Within DFT (PBEsol), Hf6CoIn2 (P-62m) is found to have a volume of 20.1 Å³/atom.
Within HSE06 hybrid DFT, MgZn5S2Se4 (Cm) is found to have a computed band gap of 2.68 eV.
a (100)-oriented Be2SnSiP4 surface (I-4) (film thickness 5.2 Å) was studied in r2SCAN meta-GGA, where its electron affinity equals 4.66 eV.
Within MACE-MPA-0 (machine-learned potential), Sr2Mg2Zn3AuGa4 (Cm) is found to have a bulk modulus of 49 GPa.
A Br-for-At substitution (Br_{At}) in Fr2LiYAt6 (I4/mmm) (1 of 18 replaced) was studied in r2SCAN+D3(BJ), where its substitution energy equals -0.91 eV.
Within vdW-DF-cx, a Nb-for-Si substitution (Nb_{Si}) (site 3 of 5) in carborundum (P3m1) (1 of 35 replaced) is found to have a net spin moment of the cell of 1 μB and a largest spin moment on one atom of 0.541 μB.
Within r2SCAN meta-GGA, Pb substituting for Cu in CuInSSe (I212121) (1 in 8) is found to have a lattice constant a of 5.767 Å, a lattice constant b of 5.752 Å, a lattice constant c of 11.59 Å, a mean distance from the doped site to its 4 nearest neighbours of 2.851 Å and a change in volume per atom of 5.239 %.
Within r2SCAN meta-GGA, a neutral Fe vacancy in YFe2BSi (I4mm) (25-atom cell, from the pure elements) is found to have a formation energy of 2.08 eV.
Within HSE06+D3(BJ), a nanosheet of W2ReS4Se2 (Cm) (thickness 1 layer) is found to have a computed band gap of 0.00 eV.
Within r2SCAN meta-GGA, a (110)-oriented calcium pyrotantalate surface (C2/m) (film thickness 10.9 Å) is found to have a surface energy of 0.84 J/m2.
La6RhCo2 (P-31m) was studied in HSEsol, where its density of states within about 0.2 eV of the Fermi level equals 0.725 states/eV per atom.
Within HSE06 hybrid DFT, a (10-10)-oriented Ti5Ru surface (P6_3/mmc) (film thickness 9.4 Å) (remark: doubtful: it includes the strain energy of another functional's geometry) is found to have a surface energy of 1.72 J/m2.
Within r2SCAN+D3(BJ), a N-for-S substitution (N_{S}) (site 2 of 4) in Zr2TiSnS8 (P2/m) (1 of 16 replaced) is found to have a lattice constant a of 6.271 Å, a lattice constant b of 3.584 Å, a lattice constant c of 11.39 Å, a mean distance from the doped site to its 3 nearest neighbours of 2.065 Å and a change in volume per atom of -2.972 %.
a (001)-oriented BaCuSn2 surface (Cmcm) (film thickness 6.9 Å) was studied in DFT (PBEsol), where its density of states within about 0.2 eV of the Fermi level equals 0.830 states/eV per atom.
Within PET-OMat-S (machine-learned potential), Ru2Ni3Al5 (Cmmm) (remark: without LO-TO splitting) is found to have a highest zone-center phonon of 385 cm-1.
A nanosheet of tungsten dioxydifluoride was studied in HISS, where its electron affinity equals 9.01 eV.